Computed values

r2SCAN with HSE06 band edges predicts that Mg replacing Y (Mg_Y) in monoclinic Y4Ga2O9 (space group P21/c, no. 14) (4e (0.27, 0.1, 0.8)) has a transition level above valence band (0/-1) of 1.33 eV and a transition level below conduction band (0/-1) of 4.00 eV.
r2SCAN with HSE06 band edges gives a Hf vacancy defect (Vac_Hf) in tetragonal Hf2RuPdBi2 (space group I-42d, no. 122) (under the most favorable growth conditions for the defect) (remark: further charges may be stable) a formation energy with Fermi level at valence band top (charge +2) of 3.49 eV, a formation energy with Fermi level at valence band top (charge +1) of 3.18 eV, a formation energy with Fermi level at valence band top (charge 0) of 2.70 eV, a formation energy with Fermi level at valence band top (charge -1) of 2.79 eV, a formation energy with Fermi level at valence band top (charge -2) of 3.01 eV and a formation energy with Fermi level at valence band top (charge -3) of 3.35 eV.